DFT results

We ran r2SCAN+U+rVV10 on MoH₂Br₆ (No. 2) and found that its conduction-band effective mass 3° off the ac-plane normal is 0.55 mₑ, its effective electron mass at 16° to the a direction is 7.7 mₑ and its effective electron mass at 16° to the ab-plane normal is 8.7 mₑ.
We ran r2SCAN meta-GGA on Cd₂(SeO₄)(OH)₂ (No. 15) and found that its electron m* (∥ b) is 0.36 mₑ, its effective mass of electrons along the ab-plane normal is 0.38 mₑ and its effective electron mass in the a direction is 0.40 mₑ.
We ran r2SCAN+rVV10 on grumiplucite (Bi2HgS4) (C2/m) and found that its effective electron mass at 3° to the ab-plane normal is 0.23 mₑ, its electron m* (∥ b) is 0.26 mₑ and its effective electron mass at 3° to the a direction is 0.53 mₑ.
When Ba₂AmB₆O₁₂ (No. 148) is calculated with r2SCAN meta-GGA, the m_e* (∥ ab) is 0.62 mₑ and the effective electron mass in the c direction is 0.44 mₑ.
We ran r2SCAN meta-GGA on Ba₂CuMoO₆ (No. 12) and found that its electron m* (∥ b) is 5.1 mₑ.
When BaLaAlS₄ (No. 11) is calculated with r2SCAN+rVV10, the m_e* at 17° from c is 0.54 mₑ, the electron m* (∥ b) is 0.74 mₑ and the electron effective mass m* along a direction tilted 17° from the reciprocal axis a* is 1.0 mₑ.
We ran r2SCAN+U on Ba₃Fe₂RhO₉ (No. 186) and found that its m_e* (∥ ab) is 2.0 mₑ and its effective electron mass in the c direction is 9.4 mₑ.
When ZnTe (No. 166) is calculated with r2SCAN+rVV10, the m_e* (∥ ab) is 0.11 mₑ. Measurements on ZnTe (F-43m) find an electron mass of 0.12 m_e (average weighted mass).